Calculated properties

Ag2CuSn in P4/mmm, tetragonal, neutral Cu antisite on the Sn site, 32-atom cell by TM → density of states within about 0.4 eV of the Fermi energy 0.295 states/eV per atom
BaMn2C2 (101) in I4/mmm, tetragonal, 10.2 Å film by optPBE-vdW → WF 3.78 eV
La3TiAl2O9 in Cmmm, orthorhombic, neutral missing La atom (site 2 of 2), 30-atom cell, from the pure elements by DFT-HSE06 (remark: doubtful: it includes the strain energy of another functional's geometry) → formation enthalpy 6.09 eV
Fe2Pt in Pnma, orthorhombic by DFT-PBEsol → density of states within about 0.4 eV of the Fermi energy 1.030 states/eV per atom, spin polarization ratio near the Fermi energy -29.95 %, highest spin moment of any atom 2.742 μB
Ti3WCu2 in P4/mmm by PET-MAD-S 1.6 (machine-learned potential) → C44 62.08 GPa, Poisson's ratio (Voigt–Reuss–Hill average) 0.375
alpha-Ga2O3 (0001), 9.0 Å film by DFT-r2SCAN → theoretical lowest direct bandgap 3.549 eV; vs experimental value: bulk Ga2O3 (α (corundum), R-3c): smallest direct gap 5.3 eV
Hf4AuGaN2 (11-20) in P-6m2, hexagonal, 8.0 Å film by vdW-DF2 → theoretical energy gap 0.00 eV
Ag2Ga2SSe3 in C2, monoclinic, Ge substitutional on Ga, 1 in 8 by DFT-HSE06 → theoretical maximum gap around the Fermi energy 0.981 eV, theoretical electronic gap between occupied and empty levels 0.000 eV
Nb2W2CN3 in P3m1, trigonal by r²SCAN+SOC → density of states within about 0.4 eV of the Fermi energy 0.254 states/eV per atom
MgCd2Y4Ag in I4mm by DFT-r2SCAN → E_form -0.33 eV/atom
Cu3AgSi2S2Se4 in P1 by DFT-HSE06 → volume per atom 20.7 Å^3/atom
Ta2Pt9Ni in P4/mmm, tetragonal, neutral missing Ta atom, 24-atom cell by DFT-r2SCAN → density of states within about 0.4 eV of the Fermi energy 0.757 states/eV per atom, spin polarization ratio near the Fermi energy -20.70 %, total spin magnetic moment of the cell 4.245 μB, highest spin moment of any atom 1.283 μB
ordered Ga0.2Al0.8As in I-4m2, tetragonal by PET-OMAD-S (machine-learned potential) → volume per atom 22.9 Å^3/atom
ScPdSn in P-62c, hexagonal, neutral missing Sn atom, 36-atom cell by rMS-RPBEl → density of states within about 0.4 eV of the Fermi energy 0.472 states/eV per atom
LaYCu2O4 (11-20) in P-3m1, trigonal, 9.2 Å film by DFT-HSE06 → E_vac − E_CBM 1.23 eV
Au3Ag2CuIn2 in Cm by DFT-PBEsol → volume per atom 17.6 Å^3/atom